Calculated properties

| Formula | Symmetry | Case | Theory | Remark | Result |
|---|---|---|---|---|---|
| Hf4NbCrN6 | Amm2 | - | rMS-RPBEl | - | density of electronic states g(E) within roughly 0.4 eV on either side of the Fermi level 0.321 states/eV per atom; spin polarization around the Fermi energy 14.23 %; largest on-site spin moment 2.985 Bohr magnetons |
| BaVO3 | Cmmm | - | r²SCAN+rVV10 | - | density of electronic states g(E) within roughly 0.4 eV on either side of the Fermi level 0.387 states/eV per atom |
| Ta3Co7RuAl | P3m1 | - | HSEsol | - | density of electronic states g(E) within roughly 0.4 eV on either side of the Fermi level 0.442 states/eV per atom; spin polarization around the Fermi energy -9.30 %; largest on-site spin moment 2.113 Bohr magnetons |
| Ta2TiSi3C6 | P3m1 | biaxial ε∥ = +2%, (11-20) plane | GGA-PBEsol | doubtful: the average over energy may be far from the value at the Fermi level itself, and can even change the other way | density of electronic states g(E) within roughly 0.4 eV on either side of the Fermi level 0.316 states/eV per atom |